DFT results

With LAK ΔSCF on r²SCAN geometries, we obtain for an Al atom (bonded to 5 O at 1.76 to 2.13 Å; 4.0 Å into the amorphous Al2O3 from the electrode's outer plane) in a stack of amorphous Al2O3 between TiN(001) electrodes (remark: atoms' shifts narrowly missed their lab check; one small model of the interface; the stack has a lower, rebuilt form; the oxide's binding energies are probably too high) an Al 2p XPS peak position in binding energy (EF = 0, calibrated to one measured peak) of 76.16 eV.